Within r2SCAN, Mn substituting for Al in Ga2AlN3 (Cc) (1 in 6) is found to have a net spin moment of the cell of 4 μB and a largest spin moment on one atom of 3.365 μB. Within AM05, Hg at the Sc position (site 2 of 4) in Sr3Sc4O9 (R3) (site fraction 1/8) is found to have a net spin moment of the cell of 1 μB and a largest spin moment on one atom of 0.134 μB. Within r2SCAN+D3(BJ)-ATM, Te substituting for B in AgBC4N4 (P-43m) (1 in 4) is found to have a net spin moment of the cell of 1 μB and a largest spin moment on one atom of 0.206 μB. A Zr substitutional on Ru (ZrRu) in SRO (I4/mcm) (1-in-8 replacement) was studied in HSE06, where its net spin moment of the cell equals 14 μB and its largest spin moment on one atom equals 1.578 μB. Within rVV10, a Li substitutional on Si (LiSi) in copper metasilicate (Pmma) (12.5% Li-doped) (remark: not the ground state; doubtful: the moment doesn't fit the electron count, so bands are partly filled on this k-mesh) is found to have a net spin moment of the cell of 6.33 μB and a largest spin moment on one atom of 0.625 μB. Within r2SCAN, a neutral Cd vacancy (next to 4 Te) in Cd6STe5 (C222) (24-atom cell) (remark: doubtful: the moment doesn't fit the electron count, so bands are partly filled on this k-mesh) is found to have a net spin moment of the cell of 1.222 μB and a largest spin moment on one atom of 0.156 μB. Within rev-vdW-DF2, P substituting for O in cubic BaZrO3 (Pm-3m) (1 in 24) is found to have a net spin moment of the cell of 1 μB and a largest spin moment on one atom of 0.305 μB. Within PBEsol, an Y substitutional on Sr (YSr) in BaSrTiS₄ (P2₁/m) (1-in-4 replacement) (remark: doubtful: the moment doesn't fit the electron count, so bands are partly filled on this k-mesh) is found to have a net spin moment of the cell of 0.849 μB and a largest spin moment on one atom of 0.212 μB.